formula	space group	system	functional	remark	surface energy σ [J/m2]	expt.
Ba2IrTaO6	Fm-3m	(210) surface	DFT (PBEsol)	-	1.41	-
rubidium calcium trichloride (010) surface	Pnma	another cut	r2SCAN+rVV10	-	0.45	-
8H-carborundum (10$\bar{1}$1) surface	-	-	r2SCAN+rVV10	may be polar	3.94	SiC (hexagonal, P63mc): mean surface energy 3 J/m²
CsBC7	P63/mmc	(0001) surface	DFT (PBEsol)	-	0.31	-
MgSrSi$_2$O$_6$ (111) surface	C2/c	-	DFT (r2SCAN)	-	1.08	-
magnesium monosulfide (100) surface	Pnma	-	DFT (r2SCAN)	-	0.58	-
BeGaAlGeN4	Pc	(010) surface	DFT (r2SCAN)	-	1.57	-
SnZr$_4$B$_2$N$_2$ (10$\bar{1}$2) surface	P6$_3$mc	-	DFT (PBEsol)	-	2.20	-
MoZnN$_2$ (10$\bar{1}$1) surface	P6$_3$mc	-	DFT (r2SCAN)	may be polar	2.06	-
magnesium dimolybdate (11$\bar{2}$) surface	P2$_1$/c	-	DFT (r2SCAN)	-	0.34	-
Sn$_4$Ra$_9$O$_{17}$ (100) surface	I$\bar{4}$	-	DFT (r2SCAN)	-	0.76	-
Nb2AsSe2	P63/mmc	(0001) surface	DFT (r2SCAN)	-	0.07	-
ZnLa$_3$SrLiSb$_2$O$_{12}$ (1$\bar{1}$2) surface	P1	-	DFT (r2SCAN)	-	1.14	-
SnGeSiO$_6$ (110) surface	P4$_2$nm	-	DFT (r2SCAN)	-	1.14	-
AgAc$_6$S$_4$ (114) surface	I4/mmm	-	r2SCAN+rVV10	-	0.87	-
Tc$_3$Ge (11$\bar{2}$0) surface	P6$_3$/mmc	-	DFT (r2SCAN)	-	1.80	-
Ga$_9$Cu$_3$O$_{16}$ (20$\bar{1}$) surface	P$\bar{1}$	-	r2SCAN+U+rVV10	perhaps lowered by a distortion	1.46	-
LuTlF$_6$ (11$\bar{2}$6) surface	R$\bar{3}$	-	DFT (r2SCAN)	-	0.62	-
TiSi17N24	Pm	(001) surface	DFT (r2SCAN)	-	2.08	-
GaIrRh$_2$MgGe (213) surface	Pnma	-	DFT (r2SCAN)	-	1.30	-
Fe$_3$Mn$_3$Nb$_2$Zr$_2$Si$_2$ (20$\bar{2}$1) surface	P$\bar{6}$m2	-	DFT (r2SCAN)	-	2.26	-
In$_{26}$WLiP$_{26}$ (111) surface	F$\bar{4}$3m	-	DFT (r2SCAN)	-	0.80	-
Al$_4$Ga$_2$Be$_2$O$_{11}$ (110) surface	C2/c	-	DFT (r2SCAN)	-	1.76	-
MoTa$_2$O$_6$ (10$\bar{1}$2) surface	P$\bar{3}$1m	-	r2SCAN+U+rVV10	-	1.09	-
SnPt$_2$Y (21$\bar{3}$0) surface	P6$_3$/mmc	-	DFT (r2SCAN)	-	1.41	-
Ga$_2$ZnTi (101) surface	P4/mmm	-	DFT (r2SCAN)	-	1.49	-
Cu2ZnGeTe2S2	P1	(01-1) surface	r2SCAN+rVV10	-	0.55	-
Zr$_5$Sc$_3$Li$_2$N$_9$ (001) surface	P2/m	-	DFT (r2SCAN)	-	0.51	-
Os$_2$Mg$_3$O$_8$ (40$\bar{1}$) surface	C2/m	-	DFT (r2SCAN)	-	1.14	-
Ta5CuAu3	I4mm	(001) surface	DFT (r2SCAN)	-	1.74	-
Y$_3$PON$_4$ (101) surface	I4/mcm	-	DFT (r2SCAN)	-	1.52	-
Pt$_7$OsRu$_8$VSc$_{15}$ (01$\bar{1}$8) surface	R3m	-	DFT (PBEsol)	-	2.15	-